Computed values

Compound  Space group  Case  Theory  Remark  Result  expt.
SnPbSTe  R3m, rhombohedral  +2.4% biaxial strain in the (0001) plane  PET-OMat-S (machine-learned potential)  -  energy relative to the unstrained cell 6.111 meV/atom; mean in-plane stress, positive in tension 1.357 GPa  -
Nb4TaCN4  Amm2, orthorhombic  at 12 GPa  DFT-LDA  -  density of states within about 0.2 eV of the Fermi level 0.316 states/eV per atom  -
LaCrO3  Pnma  on the lattice of YCrO3  PBE0  -  calculated band gap 4.29 eV  unstrained LaCrO3 (Pnma): band gap = 3.21 eV (powder)
K2IBr  P4/mmm  -  RPBE  -  energy of formation -1.66 eV per atom  -
In4As3P  P-43m  -  PET-MAD-S 1.6 (machine-learned potential)  -  shear modulus (Hill average) 25.29 GPa; Young's modulus (Hill average) 66.17 GPa; elastic constant C11 78.69 GPa; elastic constant C12 47.06 GPa; elastic constant C44 34.63 GPa  -
WSi3O8  C2  +1% uniaxial strain along [001]  PET-OMAD-S (machine-learned potential)  -  volume 16.4 Å³ per atom  -
Co4Mn4CN  P4/mmm, tetragonal  -  DFT (PBEsol)  doubtful  density of states at the Fermi level 1.097 states/eV per atom; spin polarisation near the Fermi level -30.33 %  -
NbSi3C2Ge2  P3m1, trigonal  -  DFT (PBEsol)  -  volume 14.2 Å³ per atom  -
inverse perovskite PbSr3O  -  -  DFT-LDA  -  energy of formation -1.68 eV per atom  -
SnAl6ZnN8  Pm, monoclinic  -  r2SCAN+D3(BJ)  doubtful: it includes the strain energy of another functional's geometry  energy of formation -1.30 eV per atom  -
YAlO3  R32  -  DFT (PBEsol)  -  density 4.811 g/cm³; mean distance to the nearest neighbour 2.007 Å; lattice constant a 5.335 Å; lattice constant c 13.77 Å; mean distance from the Y site to its 6 nearest neighbours 2.257 Å  YAlO3 (perovskite, Pnma): density = 5.35 g/cm³ (from unit-cell volume)
ScAl3O6  R32  R32 order with 50% unlike pairs  rigid-ion Morse (force field)  -  shear modulus (Hill average) 102.7 GPa; Young's modulus (Hill average) 271.6 GPa; highest zone-centre vibration of the computed cell 906.2 cm⁻¹; energy relative to the R3 order 27.70 meV/atom; Poisson's ratio (Hill average) 0.322; longitudinal speed of sound in a polycrystal 9.925 km/s  -
Bi2Te  P-3m1, trigonal  -  PBE+D3(BJ)  -  energy of formation -0.09 eV per atom  -
ordered PbS0.9Se0.1  C2/m, monoclinic  -  r2SCAN meta-GGA  doubtful  hole mass (harmonic mean over directions) 0.149 m_e  -
PdCo2NiSi8  C2/m  -  LAK  -  density of states within about 0.4 eV of the Fermi level 0.175 states/eV per atom  -
Pb2SnTiO6  Fm-3m  at 3 GPa  DFT (PBEsol)  -  volume 12.6 Å³ per atom  -
W3Se5Te  -  atomically thin sheet  r2SCAN meta-GGA  doubtful  ionization potential 5.05 eV  -
AlSbO4  P3221, trigonal  -  DFT (PBEsol)  without LO-TO splitting  top optical phonon 923 cm⁻¹  -
CuPt-type In0.5Ga0.5P  -  -  DFT-LDA  -  lowest optical phonon at the zone centre (negative if imaginary) 62.83 cm⁻¹  -
PdCs2F6  Fm-3m, cubic  -2% uniaxial strain along [111]  DFT (PBEsol)  -  mean electron mass 3.08 electron masses  -
CuNi4Co3  P3m1, trigonal  -  DFT (PBEsol)  -  volume 10.5 Å³ per atom  -
Zn6SeTe5  P3m1  -  vdW-DF-cx  -  mean electron mass 0.12 electron masses  -
Ni4CoSi10  C2/m, monoclinic  -  MACE-MPA-0 (machine-learned potential)  -  shear modulus (Hill average) 56.64 GPa; Young's modulus (Hill average) 153.5 GPa  -
ZnMn  Pm-3m, cubic  -  DFT (PBE)  -  net moment 1.38 μB per atom  -